Computed values

[GLLB-SC] Br6 Ca2 Hg1 [C2/m] (remark: doubtful): hole mass (harmonic mean over directions) = 1.263 m_e
[rSCAN] F4 H2 Hf1 K2 [Amm2] (remark: doubtful): hole mass (harmonic mean over directions) = 3.034 m_e